crystal; method; closest Al(ads)–Mo(surf) contact [Å]; Al–F bond distance in the adsorbate [Å]
AlF adsorbed on Mo(110); rev-vdW-DF2; 2.63; 1.66